Simulation summary

- MnCo intermetallic in Pmma, no. 51, +1% equibiaxial strain in (001), other strain components zero: GGA-PBEsol min. optical phonon freq. at Γ (imag. as negative) 154.9 cm^-1
- In₃Al₂P₃Sb₂ in R3m, no. 160, [112̄0], [0001] shear strain component = +0.75%: SevenNet-0 (machine-learned potential) min. optical phonon freq. at Γ (imag. as negative) 26.40 cm^-1